Formula	Symmetry	Functional	Bulk modulus [GPa]
Bi<sub>2</sub>GeSe<sub>4</sub>	#166	r²SCAN+D4	31
OsTi<sub>4</sub>La<sub>7</sub>O<sub>21</sub>	#165	r²SCAN+U	150
Zr<sub>3</sub>InF<sub>13</sub>	#166	r²SCAN+rVV10	41
Fe<sub>3</sub>Nb<sub>5</sub>	#229	PBEsol	210
In4Sn3O12	R3	r²SCAN	185
orthorhombic iridium monosilicide	-	r²SCAN	228
tellurium disulfide (TeS<sub>2</sub>)	#164	r²SCAN+D4	30
TiVGaC	P-3m1	r²SCAN	169
LiMg2Fe3O4(BO3)2	Pbam	r²SCAN+U	158
Ga<sub>4</sub>Pd<sub>7</sub>Co	#11	r²SCAN	162
NiPd5	P-6m2	r²SCAN	179
IrCo	#187	r²SCAN	287